(10-10) LiAgCl2 surface in R-3m, #166, slab thickness = 8.6 Å; r2SCAN; calculated band gap: 2.43 eV
SnSiGe2 in P-4m2, #115; LDA (remark: doubtful: the result may owe much to the strain of another method's geometry); calculated band gap: 0.00 eV
ZrHfS2Se2 in Cm, #8, atomically thin sheet, 1L; HSE06@PBE; calculated band gap: 1.45 eV
(001) scheelite hafnium germanate surface, slab thickness = 7.8 Å; HSE06@PBE; calculated band gap: 5.56 eV
Pd (palladium), (111) surface, slab thickness = 9.0 Å; WC; calculated band gap: 0.00 eV [experimental value: bulk Pd (Fm-3m): band gap 0 eV (a metal, no gap)]
AlGaN2 in Pmc21, #26; PBE0@PBE; calculated band gap: 5.02 eV
hexagonal close-packed potassium metal; PBE+D3(BJ); calculated band gap: 0.00 eV [experimental value: K (bcc, Im-3m): band gap 0 eV (a metal, no gap)]
(010) α-tin(II) sulfide surface in Pnma, #62, slab thickness = 6.0 Å; HSE06@PBE; calculated band gap: 1.38 eV [experimental value: bulk SnS (orthorhombic, Pnma): band gap 1.08 eV]